DFT results

FC6H4NH2 adsorbed on amorphous SiO2 with 4.1 OH per 100 Å² of surface (surface cell area 1.45 nm²) was studied in HSE06-D3(BJ)//r2SCAN+rVV10 (remark: not checked against measurements; one patch of a glass that a learned potential made; the slab has a lower form), where its non-dissociative adsorption energy (negative if bound) equals -1.21 eV. Tricarbonyl(2,3-dimethylbutadiene)ruthenium adsorbed on a full inhibitor layer of 3-hexyne (bound by hexyne → C6H9* + ½ H2; 3.2 per nm²), less one molecule per cell, on clean Ru(0001) surface (surface cell area 1.57 nm²) was studied in r2SCAN+rVV10 (remark: not checked against measurements; the adsorbed precursor has a lower state, perhaps behind a barrier), where its non-dissociative adsorption energy (negative if bound) equals -0.55 eV. H2O adsorbed on a full inhibitor layer of bis(dimethylamino)dimethylsilane (bound by SiMe2(NMe2)2 + H* → SiC4H12N* + C2H7N; 1.8 per nm²) on amorphous Al2O3 with 7.2 OH per 100 Å² of surface (surface cell area 1.11 nm²) was studied in HSE06-D3(BJ)//r2SCAN+rVV10 (remark: r2SCAN+rVV10 missed its lab check on layers' densities and losses; one patch of a glass that a learned potential made; the slab has a lower form), where its non-dissociative adsorption energy (negative if bound) equals -0.73 eV. MoO2Cl2 adsorbed on a full inhibitor layer of bis(dimethylamino)dimethylsilane (bound by SiMe2(NMe2)2 + H* → SiC4H12N* + C2H7N; 2.3 per nm²) on hydroxylated monoclinic ZrO2(-111), with 4.5 bridging OH per nm² (1.33 nm² cell) was studied in r2SCAN+rVV10 (remark: not checked against measurements; the reference layer relaxed to a lower form), where its non-dissociative adsorption energy (negative if bound) equals -0.35 eV. HfCl4 adsorbed on a full inhibitor layer of HCOOH (bound by HCOOH + NH2* → CHO2* + NH3; 4.3 per nm²), less one molecule per cell, on a-Si3N4 with an areal density of 4.3 per nm² for NH2 and 4.3 per nm² for NH (surface cell area 1.16 nm²) was studied in r2SCAN+rVV10 (remark: not checked against measurements; one patch of a glass that a learned potential made; the slab has a lower form), where its non-dissociative adsorption energy (negative if bound) equals -1.58 eV. Tricarbonyl(cycloheptatriene)molybdenum adsorbed on a full inhibitor layer of aniline (bound by aniline → C6H6N* + ½ H2; 2.6 per nm²) on clean Mo(110) surface (surface cell area 1.54 nm²) was studied in rev-vdW-DF2//r2SCAN+rVV10 (remark: not checked against measurements; its electronic state is in doubt), where its non-dissociative adsorption energy (negative if bound) equals -0.62 eV. Bis(cyclopentadienyl)ruthenium adsorbed on a full inhibitor layer of bis(dimethylamino)dimethylsilane (bound by SiMe2(NMe2)2 → SiC4H12N* + C2H6N*; 1.1 per nm²) on bare TiN(100) slab (surface cell area 1.78 nm²) was studied in optB88-vdW//r2SCAN+rVV10 (remark: not checked against measurements; its electronic state is in doubt), where its non-dissociative adsorption energy (negative if bound) equals -0.73 eV. Within rev-vdW-DF2//r2SCAN+rVV10, bis(cyclopentadienyl)ruthenium adsorbed on a full inhibitor layer of aniline (bound by aniline → C6H6N* + ½ H2; 5.4 per nm²) on clean Cu(111) surface (surface cell area 1.48 nm²) (remark: not checked against measurements) is found to have a non-dissociative adsorption energy (negative if bound) of -0.40 eV. Acetic acid adsorbed on amorphous Ta2O5 with 4.7 OH per 100 Å² of surface (surface cell area 1.27 nm²) was studied in optB88-vdW//r2SCAN+rVV10 (remark: not checked against measurements; one patch of a glass that a learned potential made; the slab has a lower form), where its non-dissociative adsorption energy (negative if bound) equals -1.59 eV. Within optB88-vdW//r2SCAN+rVV10, MoO2Cl2 adsorbed on a full inhibitor layer of bis(dimethylamino)dimethylsilane (bound by SiMe2(NMe2)2 + H* → SiC4H12N* + C2H7N; 2.0 per nm²), less one molecule per cell, on amorphous TiO2 with 4.1 OH per nm² (1.46 nm² cell) (remark: not checked against measurements; one patch of a glass that a learned potential made) is found to have a non-dissociative adsorption energy (negative if bound) of -1.04 eV. Methoxo(methyl)bis(methylcyclopentadienyl)hafnium adsorbed on a full inhibitor layer of butanethiol (bound by BuSH → C4H9* + S* + ½ H2; 2.7 per nm²) on clean W(110) surface (surface cell area 1.48 nm²) was studied in optB88-vdW//r2SCAN+rVV10 (remark: not checked against measurements), where its non-dissociative adsorption energy (negative if bound) equals -1.13 eV. Within ωB97M-V//r2SCAN+rVV10, (dimethylamino)trimethylsilane adsorbed on Si(100)-(2×1) surface with one OH and one H per dimer and all OH groups aligned on one side of the row (surface cell area 1.18 nm²) (remark: not checked against measurements) is found to have a non-dissociative adsorption energy (negative if bound) of -0.78 eV. Butyl(dimethylamino)dimethylsilane adsorbed on amorphous HfO2 with 6.7 OH per 100 Å² of surface (surface cell area 1.19 nm²) was studied in r2SCAN+rVV10 (remark: not checked against measurements; crowded by its periodic images; one patch of a glass that a learned potential made), where its non-dissociative adsorption energy (negative if bound) equals -1.42 eV. Bis(acetylacetonato)dicarbonylruthenium adsorbed on amorphous WO3 slab with a surface OH density of 4.1 per nm², modeling the native oxide on tungsten (surface cell area 1.46 nm²) was studied in r2SCAN+rVV10 (remark: not checked against measurements; one patch of a glass that a learned potential made), where its non-dissociative adsorption energy (negative if bound) equals -1.26 eV. Within r2SCAN+rVV10, HfCl4 adsorbed on a full inhibitor layer of bis(dimethylamino)dimethylsilane (bound by SiMe2(NMe2)2 + H* → SiC4H12N* + C2H7N; 1.9 per nm²), less one molecule per cell, on disordered RuO2 on Ru(0001) with an OH density of 3.8 nm⁻² (ruthenium native-oxide model) (surface cell area 1.57 nm²) (remark: not checked against measurements; one patch of a glass that a learned potential made) is found to have a non-dissociative adsorption energy (negative if bound) of -2.09 eV. Tetrakis(dimethylamido)hafnium adsorbed on amorphous InGaZnO4 with 6.9 OH per nm² (1.16 nm² cell) was studied in ωB97M-V//r2SCAN+rVV10 (remark: not checked against measurements; a lower, reacted state exists; one patch of a glass that a learned potential made; the slab has a lower form), where its non-dissociative adsorption energy (negative if bound) equals -2.78 eV.